First-principles data

We ran HSE06 ΔSCF on r²SCAN geometries on a Ga atom (with a share of the trapped electrons; neighbours O at 1.87, 1.87 and 1.98 Å; nearest metal In at 2.60 Å; 1.51 Å from the defect) at an O vacancy holding one H (charge -1; as H on metal; the missing O was bonded to 2 In and 1 Ga; nearest metals Ga at 1.5 Å, In at 1.8 Å, In at 2.3 Å, Zn at 3.1 Å and Zn at 3.2 Å) in melt-quenched amorphous InGaZnO$_{4}$ (quench rate 3 K/ps) (remark: not checked against measurements; a learned potential made the glass; it may ionize in a larger cell; metals trap two of the electrons, and in HSE06 such forms are almost never as stable as charge +1; without the cell's charged background, about 0.2 eV higher per unit of positive charge) and found that its E$_{B}$(Ga 2p) − ⟨E$_{B}$(Ga 2p, defect-free film)⟩ is -0.58 eV. When structurally amorphous Ta$_{36}$Al$_{54}$N$_{10}$ (melt-quenched, atoms at rest) is calculated with PBEsol + Kubo-Greenwood (remark: the same calculation in r2SCAN missed its lab check on glasses; a learned potential made the glass), the resistivity at 0 K is 192 micro-ohm cm. When an extra Cu atom in porous organosilicate glass (SiCOH) with two methyl groups to three Si (charge 0, mean over cells) is calculated with r²SCAN (remark: not checked against measurements; the glass is a bond-switching model), the migration barrier over 10 Å from the lowest-energy site is 0.23 eV. When the gas-phase dissociative electron attachment e⁻ + BH(NMe3) → B(NMe3) + H⁻ is calculated with B2GP-PLYP-D3(BJ)//ωB97X-D3(BJ) (remark: not checked against measurements; a ground state's spin is unsure), the thermochemical reaction threshold ΔE(0 K) is 3.06 eV. When the reaction Ru(tmm)(CO)3 → Ru(tmm)(CO)2* + CO (Ru(tmm)(CO)3 = tricarbonyl(trimethylenemethane)ruthenium) at a full inhibitor layer of (dimethylamino)trimethylsilane (bound by SiMe3(NMe2) + H* → SiC3H9* + C2H7N; 2.0 per nm²) on OH/NH-covered β-Si$_{3}$N$_{4}$(0001), with 6.0 OH nm⁻² and 6.0 NH nm⁻² (1.50 nm² cell, gas at 10 Pa) is calculated with transition-state theory on rev-vdW-DF2//r²SCAN+rVV10 (remark: not checked against measurements; a higher saddle may lie on the way; an unconfirmed saddle; the slab has a lower form; with estimated vibrations), the Arrhenius activation energy E$_{a}$ with the adsorbed state as initial state, T = 250 °C is 3.15 eV, the log10(k/s⁻¹) from the adsorbed state at 250 °C is -16.8, the log10(k$_{rev}$/s⁻¹) at 250 °C is 8.2 and the log10 of the reaction probability at 250 °C is -31.9. We ran r²SCAN on a sulfur substitutional on silicon in 4H-silicon carbide (in its lowest form at each charge) (remark: the same atoms are lower as another defect; not checked against measurements) and found that its E(+2/+1) - E$_{VBM}$ is 1.51 eV, its pressure coefficient of ε(+2/+1) − E$_{V}$ is 30 meV/GPa and its d(E$_{C}$ − E$_{T}$)/dp, +2/+1 level is -28 meV/GPa. We ran rev-vdW-DF2 on Ru(CO) adsorbed on Ru(10-15) and found that its minimum Ru(ads)-Ru(surf) bond distance is 2.47 angstrom, its minimum bond length from adsorbed-species carbon to surface ruthenium is 2.24 angstrom, its adsorbate Ru–C bond length is 2.01 angstrom and its adsorbate C–O bond length is 1.19 angstrom. When interstitial H in a non-crystalline In-Sn-Zn mixed oxide (In:Sn:Zn = 3:1:2 by moles of metal) (charge -1, as a hydroxyl whose O is bonded to Sn at 2.14 Å, In at 2.17 Å, with the next O 1.72 Å from H) is calculated with r²SCAN (remark: a learned potential made the glass; this method's wavenumbers just missed their lab check), the O-H stretching mode frequency (harmonic) is 3135 cm-1, the d_O-H is 0.993 angstrom and the Bader atomic charge of H is 0.62 e.